Calculated properties

* Ge(111) whose top-layer Ge atoms each carry one H, etch step (*Ge)GeCl3 + Cl(g) → *Ge• + GeCl4(g) (Cl• breaking the last Ge-Ge back bond; once the site has reacted with 2 HCl), 1.25 nm² cell: RPBE//r2SCAN+rVV10 (remark: not checked against measurements; its electronic state is in doubt; without the halogen atom's spin-orbit coupling) reaction energy at infinite separation of both reactants and products -2.91 eV, reaction energy from the separated reactants to the adsorbed products, before desorption -2.63 eV
* the reaction MoCl4* + SiH3* → MoCl3* + SiH3Cl* on Mo/Si-terminated tetragonal MoSi2(110): rev-vdW-DF2 (remark: this method puts whole depositions too far uphill) surface reaction energy ΔE, each adsorbate in its own cell 0.50 eV
* reaction Ni(CH2CHCH2)(Cp)* → Ni(cyclo[CCHCHCHCH])(CH2CHCH2)* + H* on Al-terminated Ni2Al3(10-11): r2SCAN+rVV10//rev-vdW-DF2 (remark: this method puts whole depositions too far uphill; an adsorbate's ring lies on the surface, and has nearly left its metal) surface reaction energy ΔE, each adsorbate in its own cell -2.62 eV
* dissociation of adsorbed PF into F and P on the mixed Ni/Si-terminated (010) surface of NiSi (cell setting with b < a < c): optB88-vdW//rev-vdW-DF2 (remark: not checked against measurements) surface reaction energy ΔE, each adsorbate in its own cell -1.40 eV
* surface reaction CH3CH(CH3)O_ads → CH3C(CH3)O_ads + H_ads on C54-type TiSi2(131) terminated by both Si and Ti atoms (axis convention a < b < c): optB88-vdW//rev-vdW-DF2 (remark: not checked against measurements) surface reaction energy ΔE, each adsorbate in its own cell 0.48 eV
* α-cristobalite SiO2(101) terminated by 4.9 non-geminal single silanol groups per nm², reaction O-AlMe2* + O3 → O-AlMe(OOOMe)* (oxidant's insertion; following O-H* + AlMe3 → O-AlMe2* + CH4; the grafted Al is bonded to one O and one OH of the surface), 1.63 nm² cell: rev-vdW-DF2//r2SCAN+rVV10 (remark: not checked against measurements) energy of the product relative to the separated reactants -3.00 eV, reaction energy ΔE, separated reactants → product, at the most favorable site found -3.46 eV
* a-SiOCN (11 at.% H, Si40O40N18C10H14 supercell), reaction Si-C + CH3OH → Si-OCH3 + H-C of one molecule with one Si-C bond, at one 1.86 Å bond picked as typical, with the attacked Si bonded to 2 O, 1 N and 1 C, and the leaving C to 2 H and 2 Si at angles of 109°, 110° and 112° to the bond: r2SCAN+rVV10 (remark: this method missed its lab check on reaction energies; the glass is a bond-switching model; other bonds change too) net reaction energy E_rxn (reference: molecule in vacuum and empty glass matrix, negative values favorable) 1.36 eV
* Si(110), with one F on each top Si atom, etch step Br(g) → Br (on the site's own Si), with the surface's Si-Si parted (the first reaction of Br• near the Si-Si chain bond of (*Si)(*SiF)SiF2; once the site has reacted with 1 F2), 1.25 nm² cell: RPBE//r2SCAN+rVV10 (remark: not checked against measurements; without the halogen atom's spin-orbit coupling) E(product) − E(separated reactants) -1.30 eV
* amorphous La2Hf2O7, reaction Hf-O + HF → Hf-F + H-O of one molecule with one Hf-O bond, at one 2.27 Å bond picked for a low transition state, with the attacked Hf bonded to 6 O, and the leaving O to 2 Hf and 2 La at angles of 90°, 97° and 171° to the bond: r2SCAN+rVV10 (remark: this method missed its lab check on reaction energies; a learned potential made the glass; other bonds change too; the search is unsure in glasses with a metal; the molecule falls apart with no barrier; the attacked bond doesn't fully break) net reaction energy E_rxn (reference: molecule in vacuum and empty glass matrix, negative values favorable) -1.66 eV
* otherwise clean InAs(111)B-2×2, reaction C2H5* → H* + C2H4(g) (β-hydride elimination; the group's β H atom goes to a surface As atom that is bonded to its site) at two atoms of one trimer (As-C2H5 and bare As), 1.92 nm² cell: r2SCAN+rVV10 (remark: not checked against measurements; other bonds change too; the surface rearranged as it relaxed) overall reaction energy, products separated 1.16 eV, energy of reaction to the adsorbed products (desorption not included) 0.94 eV, desorption energy of the gaseous product 0.23 eV
* reaction Al(N(CH3)2)2(hfac)* → Al(N(CH3)2)2* + hfac* on Al/Cu-terminated η2-CuAl(001) (axes b < c < a), hfac: hexafluoroacetylacetonate: r2SCAN+rVV10//rev-vdW-DF2 (remark: this method puts whole depositions too far uphill) surface reaction energy ΔE, each adsorbate in its own cell 0.31 eV
* reaction H2* → 2 H* on Ni-terminated δ-Ni2Si(100) (axes b < a < c) precovered with 13.4 Si per nm², 1.05 nm² cell: rev-vdW-DF2 (remark: not checked against measurements; the surface itself rearranges) surface reaction energy ΔE, each adsorbate in its own cell -1.25 eV
* reaction Mo(N(CH3)2)4(NH2)* + H* → Mo(N(CH3)2)3(NH2)* + HN(CH3)2* on Mo/N-terminated β-Mo2N(001): r2SCAN+rVV10//rev-vdW-DF2 (remark: this method puts whole depositions too far uphill; may include the slab's own magnetism) surface reaction energy ΔE, each adsorbate in its own cell -0.52 eV
* amorphous LaAlO3, reaction La-O + HBr → La-Br + H-O of one molecule with one La-O bond, at one 2.36 Å bond picked as typical, with the attacked La bonded to 8 O, and the leaving O to 4 La at angles of 106°, 106° and 112° to the bond: r2SCAN on r2SCAN+rVV10 geometries (remark: the same calculation in r2SCAN+rVV10 missed its lab check on reaction energies; a learned potential made the glass; other bonds change too; the search is unsure in glasses with a metal; the molecule falls apart with no barrier; the attacked bond doesn't fully break; includes a lasting rearrangement of the glass) net reaction energy E_rxn (reference: molecule in vacuum and empty glass matrix, negative values favorable) 1.25 eV
* reaction Ni(cyclo[C(CHCH3)CHCHCHCH])(EtCp)* → Ni(EtCp)* + cyclo[C(CHCH3)CHCHCHCH]* on Al-terminated NiAl(100): r2SCAN+rVV10//rev-vdW-DF2 (remark: this method puts whole depositions too far uphill; a bond is so stretched that an adsorbate may be little more than its pieces) surface reaction energy ΔE, each adsorbate in its own cell -0.87 eV
* reaction Ti(CH3)(Cp)* → Ti(CH3)* + (Cp)* on Si/Ti-terminated Ti5Si3(0001): r2SCAN+rVV10//rev-vdW-DF2 (remark: this method puts whole depositions too far uphill; run without spin, with rev-vdW-DF2's change with spin added; the program warned about an electronic state) surface reaction energy ΔE, each adsorbate in its own cell 0.36 eV
* reaction Ti(CH3CH(CH3)O)3* → TiO(CH3CH(CH3)O)2* + CH3CHCH3* on N/Ti-terminated TiN(100): RPBE//rev-vdW-DF2 (remark: this method puts whole depositions too far uphill) surface reaction energy ΔE, each adsorbate in its own cell -0.48 eV
* reaction N2H4* → 2 NH2* on Ru(0001) precovered with 1.3 dmpd per nm², 1.59 nm² cell, dmpd: 2,4-dimethylpentadienyl: rev-vdW-DF2 (remark: not checked against measurements) surface reaction energy ΔE, each adsorbate in its own cell -1.74 eV
* (2×1)-reconstructed Si0.5Ge0.5(100) surface with each dimer atom terminated by one chlorine atom, etch step (*Si)GeCl3 → *SiCl + GeCl2(g) (GeCl2 leaving; once the site has reacted with 2 Cl2), at the Ge that starts bonded to Cl at 2.18, Cl at 2.18, Cl at 2.20, Cl at 2.77 and Si at 2.53 Å, whose 2.18 Å bond breaks, whose 2.53 Å bond breaks, 1.22 nm² cell: RPBE//r2SCAN+rVV10 (remark: not checked against measurements; includes the strain of a crowded layer; may include the relief of strain in an etched pit; one random arrangement of the alloy; other bonds change too) ΔEr with products still adsorbed -1.59 eV
* conversion of adsorbed CH2CH(CH)O and adsorbed oxygen into adsorbed CHCH(CH)O and adsorbed OH on Ir(100): optB88-vdW//rev-vdW-DF2 (remark: not checked against measurements) surface reaction energy ΔE, each adsorbate in its own cell -0.01 eV
* surface reaction SiF* + H* → HF* + Si* at the Si-terminated HfSi(210) facet (axis convention b < c < a): RPBE//rev-vdW-DF2 (remark: not checked against measurements) surface reaction energy ΔE, each adsorbate in its own cell 0.55 eV
* ZrF4(100) in the β phase, ligand transfer F* + SiFCl3 → Cl* + SiF2Cl2, which hands Cl to a top Zr atom (originally bonded to 6 F), 1.54 nm² cell: HSE06-D3(BJ)//r2SCAN+rVV10 (remark: not checked against measurements; the product has a lower form) reaction energy at infinite separation of both reactants and products 0.06 eV, product desorption energy 0.63 eV
* hydroxylated tetragonal SrTiO3(001), SrO-terminated, with 3.3 OH bridging two Sr and 3.3 lattice OH per nm², etch step *Ti + *OH + HF(g) + HF(g) → *Ti-F + HF(g) + H2O(g) (HF turning OH into H2O, with a second HF as the proton's relay, with its F going to Ti), 1.21 nm² cell: ωB97M-V//r2SCAN+rVV10 (remark: not checked against measurements; the surface is metastable, as it has a lower form) reaction energy at infinite separation of both reactants and products -0.31 eV
* bare (0001)-oriented α-Al2O3 substrate, reaction SiH3* → SiH2* + H* (further dissociation; following SiH3(NiPr2) → SiH3* + NiPr2*; the grafted Si is bonded to one O of the surface), 1.37 nm² cell: r2SCAN+rVV10 (remark: not checked against measurements) energy of reaction -0.49 eV, reaction energy to the product, at the best site found -0.94 eV